Simulation summary

Calculations on the gas-phase dissociative electron attachment e⁻ + AuMe(N2) → Au(N2)⁻ + CH3 with B2GP-PLYP-D3(BJ)//ωB97X-D3(BJ) (remark: not checked against measurements) yield a thermodynamic threshold energy at 0 K of 1.06 eV.

Calculations on gaseous TiF4(NCMe) (NCMe: acetonitrile) with PBE0-D3(BJ) yield a Ti-F bond distance, center to ligand of 1.752 angstrom, a Ti-N bond distance, center to ligand of 2.329 angstrom, an intrinsic atomic orbital charge on the central Ti of 1.75 e and a central-atom Ti charge from Bader charge analysis of 2.50 e.

With r2SCAN+rVV10//rev-vdW-DF2, we obtain for Al(CH3)2Cl2(ads) + Ti(CH3)Cl2(ads) → Ti(CH3)2Cl2(ads) + Al(CH3)Cl2(ads) on Al-terminated γ-TiAl(110) (remark: this method puts whole depositions too far uphill; the energy of spin polarization is rev-vdW-DF2's; the slab's lower magnetic state isn't used) a ΔEr (each adsorbed species calculated separately) of -0.76 eV.

With r2SCAN molecular dynamics, we obtain for the recoil ejection of F from the surface of amorphous HfO2 with 6.7 OH per nm², then modified (OH replaced by F: 0.8 per nm²) (kick along the outward normal to the F atom, which has 1 F-Hf bond to the surface and is outermost, 1.19 nm² cell at 0 K, one trajectory after a recoil of 8.367 eV) (remark: the fragment may still share charge with the slab where its flight was stopped; a learned potential made the glass) a ΔPE at 5.97 fs of 1.05 eV, a ΔPE at 12.51 fs of 2.41 eV, a ΔPE at 18.52 fs of 3.30 eV, a ΔPE at 26.44 fs of 4.13 eV, a ΔPE at 35.11 fs of 4.81 eV and a ΔPE at 42.61 fs of 5.22 eV.

Calculations on the decomposition CH3N* → CH3* + N* over Ni-terminated δ-Ni2Si(100), indexed with b < a < c with r2SCAN+rVV10//rev-vdW-DF2 (remark: the same calculation in rev-vdW-DF2 missed its lab check) yield a forward activation barrier from the adsorbed reactant of 1.41 eV.

With ωB97X-D3(BJ), we obtain for GaF3 + SiH3 → GaF2 + SiH3F (abstraction, gas phase) a first reactant's reacting Ga–F bond length of 1.73 angstrom, a Mayer bond order in reactant 1 of the Ga–F bond involved in the reaction of 1.06 and a first reactant's Hirshfeld charge on gallium of 0.83 e.

Calculations on an O atom (bonded to 1 Ga and 2 Zn; to 2 Ga and 1 Zn without the defect; 3.24 Å from the defect) at an O vacancy (charge +2; the missing O was bonded to 1 In, 1 Ga and 2 Zn; nearest metals Zn at 2.4 Å, In at 2.5 Å, Zn at 2.7 Å, Zn at 2.9 Å and Ga at 3.0 Å) in amorphous In-Ga-Zn-O (In:Ga:Zn = 1:1:2) with HSE06 on r2SCAN geometries (remark: such values missed their lab check; a learned potential made the glass; includes a lasting rearrangement of the glass) yield a ¹⁷O NMR quadrupolar coupling parameter C_Q of 5.04 MHz.

Calculations on tricarbonyl(trimethylenemethane)ruthenium adsorbed on a full inhibitor layer of (dimethylamino)trimethylsilane (bound by SiMe3(NMe2) + H* → SiC3H9* + C2H7N; 2.5 per nm²), less one molecule per cell, on disordered RuO2 layer on Ru(0001), with 3.8 OH per nm² (a model of ruthenium's native oxide) (1.57 nm² cell, gas at 10 Pa) with transition-state theory on rev-vdW-DF2//r2SCAN+rVV10 (remark: not checked against measurements; its electronic state is in doubt; one patch of a glass that a learned potential made; with estimated vibrations) yield a log10 of the fractional coverage of physisorbed or chemisorbed intact molecules in equilibrium with the gas at 250 °C, not counting reactions of -12.3.

With r2SCAN-D4//ωB97X-D3(BJ), we obtain for the gas-phase dissociative ionization e⁻ + (CH2SiH3)2 → CH2SiH3⁺ (rearranged) + CH2SiH3 + 2 e⁻ (parent molecule: 1,4-disilabutane) (remark: not checked against measurements) a thermodynamic threshold energy at 0 K of 10.32 eV.

Calculations on HfCl4 adsorbed on a full inhibitor layer of butyl(dimethylamino)dimethylsilane (bound by SiMe2(nBu)(NMe2) → SiC8H20N* + ½ H2; 1.3 per nm²) on bare Cu(111) (1.48 nm² cell, gas at 10 Pa) with transition-state theory on r2SCAN+rVV10 (remark: not checked against measurements; it binds more strongly between the inhibitors; rates may be too high at low temperature; with estimated vibrations) yield a log10 of the fractional coverage of physisorbed or chemisorbed intact molecules in equilibrium with the gas at 250 °C, not counting reactions of -8.0.

With GGA-PBEsol, we obtain for atomic H_ads on the (111) face of cubic platinum (Pt) (Fm-3m, No. 225) (unreconstructed, with the B step (close-packed, with a triangular microfacet), on the vicinal (332) surface with terraces 12.8 Å wide, one H per 8.3 Å of step, with H at the step, bonded to 1 Pt of the step's edge and 2 Pt of the step's foot) a vertical position with respect to the bulk-terminated step edge (positive upward) of -0.86 angstrom, a lateral offset from the unrelaxed step edge toward the lower terrace of 1.38 angstrom and a nearest H–Pt separation of 1.81 angstrom.

Calculations on an H atom (of a hydroxyl; nearest O at 0.984 and 1.76 Å; its O has In at 2.04 Å (which has 5 O), In at 2.16 Å (6 O)) at interstitial H (charge -1; as a hydroxyl; nearest metals In at 2.6 Å, In at 2.7 Å, In at 2.9 Å, In at 2.9 Å and Ga at 3.2 Å) in amorphous In-Ga-Zn-O (In:Ga:Zn = 3:2:1) with LAK on r2SCAN geometries (remark: such values missed their lab check, which had only other elements; a learned potential made the glass; it may ionize in a larger cell; metals trap two of the electrons, and in HSE06 such forms are almost never as stable as charge +1) yield a NQCC C_Q for ²H of 0.230 MHz and an EFG asymmetry parameter η of 0.09.

With r2SCAN ΔSCF, we obtain for a Zn atom (neighbours O at 1.94, 1.98 and 2.05 Å; H at 1.73 Å; nearest metal Zn at 3.07 Å; 1.73 Å from the defect) at an O vacancy holding two H (charge +2; as one H on metal and a hydroxyl; the missing O was bonded to 4 In and 1 Zn; nearest metals Zn at 2.0 Å, In at 2.3 Å, In at 2.6 Å, In at 2.7 Å and In at 2.8 Å) in amorphous indium zinc oxide with an atomic In:Zn ratio of 5:1 (remark: not checked against measurements; a learned potential made the glass; without the cell's charged background, about 0.2 eV higher per unit of positive charge) a XPS chemical shift ΔEb of the Zn 2p level relative to its mean in the defect-free film of 0.47 eV.

Calculations on a C atom (bonded to 2 H, N and C; one of 6 alike) of gaseous (tert-butylimido)tris(diethylamido)niobium (Nb(NtBu)(NEt2)3) (isolated molecule) with HSE06 ΔSCF on r2SCAN+rVV10 geometries (remark: its lab check passed, but lacked some of these elements) yield an EB(C 1s) (E_vac = 0, calibrated to one experimental line) of 290.78 eV and a ΔBE(C 1s) vs. gas-phase CH4 (reference C bonded to 4 H) of -0.06 eV.

With HSE, we obtain for an N vacancy near the interface of SiO2 on Si3N4 (2.4 Å into the amorphous Si3N4 from interface 2, at a site bonded to 3 Si) (remark: one site in one model; this method missed its lab check) a charge transition level above the a-Si3N4 VBM for +1 → 0, at the fixed geometry of the initial charge state of 3.97 eV, a lattice relaxation energy following the vertical +1 → 0 transition of 1.65 eV, a charge transition level above the a-Si3N4 VBM for 0 → +1, at the fixed geometry of the initial charge state of 0.97 eV, a lattice relaxation energy following the vertical 0 → +1 transition of 1.34 eV and a ΔQ (+1/0) of 5.7 amu^½ Å.

With scalar-relativistic r2SCAN, we obtain for a two-atom system of uncharged S and Ta in free space (lowest electronic state found) an E(next) − E(lowest) for the electron configurations found at R = 0.35 Å of 0.18 eV, an E(next) − E(lowest) for the electron configurations found at R = 1 Å of 0.21 eV, an E(next) − E(lowest) for the electron configurations found at R = 1.1 Å of 0.55 eV, an E(next) − E(lowest) for the electron configurations found at R = 1.2 Å of 0.62 eV, an E(next) − E(lowest) for the electron configurations found at R = 1.3 Å of 0.03 eV and an E(next) − E(lowest) for the electron configurations found at R = 1.4 Å of 0.13 eV.